| compound | symmetry | method | result |
|---|---|---|---|
| Hg₆BeMgS₈ | #216 | PET-OMAD-S (machine-learned potential) | shear modulus (VRH average) 17.67 GPa; VRH Young's modulus 48.30 GPa; largest normal-mode wavenumber at the simulation cell's Brillouin-zone center 423.5 cm-1; energy of mixing ΔE_mix (reference states: BeHg₃S₄ and MgHg₃S₄, both in space group P4̄3m) 16.04 meV per atom; Voigt-Reuss-Hill Poisson ratio ν_VRH 0.367; longitudinal sound velocity v_l (polycrystalline) 3.548 km/s |
| ordered Sn₀.₂Ge₀.₄Si₀.₄ | #1 | PET-OMat-S (machine-learned potential) | shear modulus (VRH average) 40.74 GPa; VRH Young's modulus 99.71 GPa; largest normal-mode wavenumber at the simulation cell's Brillouin-zone center 426.3 cm-1; energy of mixing ΔE_mix (reference states: Ge₃Si₂ and Sn₃Si₂, both in space group Imm2) 20.35 meV per atom; Voigt-Reuss-Hill Poisson ratio ν_VRH 0.224; Vickers hardness predicted by an empirical model 6.152 GPa |
| antiperovskite SnSr₃O | - | LDA | shear modulus (VRH average) 43.62 GPa; VRH Young's modulus 104.0 GPa; C11 112.3 GPa; C12 28.35 GPa; C44 44.75 GPa; Voigt-Reuss-Hill Poisson ratio ν_VRH 0.192 |
| Cu₃Ag₅ | #12 | MEAM (force field) | shear modulus (VRH average) 43.26 GPa; VRH Young's modulus 116.3 GPa; Voigt-Reuss-Hill Poisson ratio ν_VRH 0.345; longitudinal sound velocity v_l (polycrystalline) 4.225 km/s; polycrystalline transverse sound velocity 2.057 km/s; Debye temperature derived from elastic moduli 280.1 K |
| Sr2PoS | P4/mmm | PET-MAD-S 1.6 (machine-learned potential) | shear modulus (VRH average) 26.60 GPa; VRH Young's modulus 65.42 GPa; energy of mixing ΔE_mix (reference states: SrPo and SrS, both in space group Fm3̄m) 145.2 meV per atom; Voigt-Reuss-Hill Poisson ratio ν_VRH 0.230; longitudinal sound velocity v_l (polycrystalline) 3.850 km/s; polycrystalline transverse sound velocity 2.280 km/s |
| CaP₄ | #14 | PET-OMAD-S+D3(BJ) (machine-learned potential) | shear modulus (VRH average) 21.74 GPa; VRH Young's modulus 57.42 GPa; Voigt-Reuss-Hill Poisson ratio ν_VRH 0.321; longitudinal sound velocity v_l (polycrystalline) 5.702 km/s; polycrystalline transverse sound velocity 2.931 km/s; Debye temperature derived from elastic moduli 351.4 K |
| Cu₄Ni₄Rh | #139 | PET-OMat-S (machine-learned potential) | shear modulus (VRH average) 69.37 GPa; VRH Young's modulus 183.8 GPa; C11 296.4 GPa; C12 81.24 GPa; C13 148.8 GPa; C33 223.9 GPa |
| AgIn2PTe2 | I-4m2 | r2SCAN | shear modulus (VRH average) 18.12 GPa; VRH Young's modulus 48.47 GPa; C11 80.79 GPa; C12 26.73 GPa; C13 41.26 GPa; C33 67.18 GPa |
| Ba₄TeSeH₄ | #65 | HSE06 | shear modulus (VRH average) 16.84 GPa; VRH Young's modulus 43.27 GPa; energy of mixing ΔE_mix (reference states: Ba₂TeH₂ and Ba₂SeH₂, both in space group I4/mmm) 10.56 meV per atom; Voigt-Reuss-Hill Poisson ratio ν_VRH 0.285; longitudinal sound velocity v_l (polycrystalline) 3.370 km/s; polycrystalline transverse sound velocity 1.849 km/s |
| CuNi₂Co₂ | #164 | EAM (force field) | shear modulus (VRH average) 70.58 GPa; VRH Young's modulus 184.9 GPa; C11 275.0 GPa; C12 129.4 GPa; C13 90.08 GPa; C33 294.1 GPa |
| ordered Mg₂Si₀.₅Ge₀.₅O₄ | #216 | rigid-ion Morse (force field) | shear modulus (VRH average) 89.30 GPa; VRH Young's modulus 228.8 GPa; largest normal-mode wavenumber at the simulation cell's Brillouin-zone center 895.5 cm-1; energy of mixing ΔE_mix (reference states: Mg₂SiO₄ and Mg₂GeO₄, both in space group Fd3̄m) 4.809 meV per atom; Voigt-Reuss-Hill Poisson ratio ν_VRH 0.281; longitudinal sound velocity v_l (polycrystalline) 8.730 km/s |
| TaCs₂Br₃ClI₂ | #42 | r2SCAN | shear modulus (VRH average) 5.96 GPa; VRH Young's modulus 15.08 GPa; energy of mixing ΔE_mix (reference states: Cs₂TaCl₄I₂ and Cs₂TaBr₄I₂, both in space group I4/mmm) 0.333 meV per atom; Voigt-Reuss-Hill Poisson ratio ν_VRH 0.265; longitudinal sound velocity v_l (polycrystalline) 1.989 km/s; polycrystalline transverse sound velocity 1.124 km/s |
| NaSrAs | F-43m | SOGGA | shear modulus (VRH average) 17.37 GPa; VRH Young's modulus 44.09 GPa; C11 61.33 GPa; C12 17.07 GPa; C44 14.77 GPa |
| GeSc₂Te₄ | #82 | PBEsol | shear modulus (VRH average) 4.42 GPa; VRH Young's modulus 12.35 GPa; C11 25.51 GPa; C12 18.26 GPa; C13 17.07 GPa; C33 25.19 GPa |
| ordered Mg₁.₇₅Cd₀.₂₅Si | #215 | PET-OMAD-S (machine-learned potential) | shear modulus (VRH average) 38.11 GPa; VRH Young's modulus 92.34 GPa; largest normal-mode wavenumber at the simulation cell's Brillouin-zone center 310.9 cm-1; energy of mixing ΔE_mix (reference states: Mg₂Si and Cd₂Si, both in space group Fm3̄m) -6.691 meV per atom; Voigt-Reuss-Hill Poisson ratio ν_VRH 0.211; longitudinal sound velocity v_l (polycrystalline) 6.331 km/s |
| Pd₄YSr₃ | #8 | PET-MAD-S 1.6 (machine-learned potential) | shear modulus (VRH average) 18.84 GPa; VRH Young's modulus 50.18 GPa; largest normal-mode wavenumber at the simulation cell's Brillouin-zone center 154.3 cm-1; energy of mixing ΔE_mix (reference states: YPd and SrPd, both in space group Cmcm) 31.35 meV per atom; Voigt-Reuss-Hill Poisson ratio ν_VRH 0.332; longitudinal sound velocity v_l (polycrystalline) 3.454 km/s |